Computed values

monoclinic Na2Si4O9 (No. 14), element: Si
functional: an NMR calculation (GIPAW in r²SCAN-L, calibrated on measured shifts)
average ²⁹Si chemical shift: -97 ppm